| compound | case | method | remark | result |
|---|---|---|---|---|
| substitutional Pt on the Au site at the Au(001)/GaAs(001) interface | areal density 1.56 × 10¹⁴ cm⁻² | HSE06 | an idealized interface; the same calculation in r2SCAN failed its lab check on Si and Ge | Schottky barrier height for electrons, φBn 0.89 eV; p-type SBH 0.46 eV |
| Pm-3m Ba3SnO(100) on Pa-3 RuS2(100) | - | r²SCAN+rVV10 | - | shortest nearest-neighbor distance across the interface 3.02 Å; interfacial dipole energy -1.88 eV |
| zirconium nitride (001) with a rhodium(111) overlayer | - | r²SCAN+rVV10 | - | interface separation energy 3.78 J/m2; work of adhesion (limited to the metal's work of cohesion) 3.78 J/m2; contact angle (CA) 65 deg; interfacial distance 2.37 Å |
| amorphous Zr0.8Y0.2O1.9 in contact with silicon | - | dielectric-dependent PBE0 | a learned potential made the glass; this method failed its lab check | calculated band-gap energy of the gate insulator 5.593 eV |
| beryllium/aluminum antimonide (110) contact | - | r2SCAN | - | interface energy 1.68 J/m2 |
| MgCu2(111) on a zirconium diselenide (0001) substrate | - | r²SCAN+rVV10 | this method failed a lab check: work of separation | work of separation per unit area 1.09 J/m2 |
| corundum-structured indium oxide (11−20) with a tungsten(110) overlayer | - | r²SCAN+rVV10 | - | interfacial distance 1.18 Å |
| Mn3Ga(001) on a potassium nickel trifluoride (100) substrate | - | r²SCAN+rVV10 | this method failed a lab check: work of separation | work of separation per unit area 1.86 J/m2 |
| amorphous AlGaO3 in contact with 4H-SiC | - | dielectric-dependent PBE0 | a learned potential made the glass | calculated band-gap energy of the gate insulator 5.827 eV |
| Ca3Ti on top of amorphous alumina | - | r²SCAN with HSE06 band edges | a learned potential made the glass; doubtful | ΦBp 5.18 eV |
| Y5Ge3/aluminum nitride (000-1) contact | - | r2SCAN | - | interface energy 1.54 J/m2 |
| Nb3Sb on top of amorphous hafnium oxide | - | r2SCAN | a learned potential made the glass; this method failed a lab check: effective work function on HfO₂ | effective metal work function 3.838 eV |
| hafnium silicate (100) with a gold(111) overlayer | - | r²SCAN+rVV10 | - | interfacial distance 2.23 Å |
| HfMo2/gallium arsenide (100) contact | - | r2SCAN | - | interface energy 0.30 J/m2 |
| Pm-3n V3Sb(111) on P42/mnm Ti2N(110) | - | r²SCAN+rVV10 | - | work of separation per unit area 4.45 J/m2; shortest nearest-neighbor distance across the interface 2.34 Å; contact potential 0.53 eV |
| monolayer gallium selenide stacked on monolayer PbFI | - | r²SCAN+rVV10 with HSE06 band edges | - | CBO (top layer − the bottom layer) 0.865 eV |